Calculated properties

Compound; Space group; Case; Functional; Remark; Formation energy (EF = Eg/2) [eV]
PbVSbO6; P312, trigonal; vacant Pb site (Va_Pb), under the most favorable growth conditions for the defect; r2SCAN with HSE06 band edges; "further charges may be stable; The perfect crystal gains by a distortion that a defect or a carrier set off in another calculation, so it is probably unstable at 0 K, and these numbers are for the undistorted form"; 1.83
TiSnO4; Cm, monoclinic; vacant O site (Va_O), at (0.12, 0, 0.78) on Wyckoff site 2a, growth optimized to form this defect; r2SCAN with HSE06 band edges; further charges may be stable; -0.33
Zn3BeSe4; P-43m, cubic; vacant Be site (Va_Be), under the most favorable growth conditions for the defect; r2SCAN with HSE06 band edges; -; 0.44
SrGaTaO5; C2/c, monoclinic; vacant O site (Va_O), Wyckoff site 8f, x = 0.2, y = 0.44, z = 0.91, optimal growth conditions for forming this defect; r2SCAN with HSE06 band edges; further charges may be stable; 0.13
BaMg3(CO3)4; R32, rhombohedral; Al dopant on a Mg site (Al_Mg), under the most favorable growth conditions for the defect; r2SCAN with HSE06 band edges; further charges may be stable; 1.26
bridgmanite (MgSiO3); Pnma; N on O's site, site 8d at 0.2 0.55 0.7, in the growth that favours it most; r2SCAN with HSE06 band edges; -; 1.49
DyAl3Cl12; P3112, trigonal; Zr dopant on a Dy site (Zr_Dy), under the most favorable growth conditions for the defect; r2SCAN+rVV10 with HSE06 band edges; -; 0.53
MgCdTe2; P-4m2, tetragonal; Cd interstitial (Cd_i), under the most favorable growth conditions for the defect; r2SCAN+rVV10 with HSE06 band edges; further charges may be stable; 1.37